Simulation summary

| formula | symmetry | functional | remark | energy of formation [eV per atom] |
|---|---|---|---|---|
| BaBi2Nb2O9 | I4/mmm | vdW-DF | doubtful: it includes the strain energy of another functional's geometry | -2.50 |
| Mg₄Pd₃Zn | R3̄m, No. 166 | optB86b-vdW | doubtful: it includes the strain energy of another functional's geometry | -0.57 |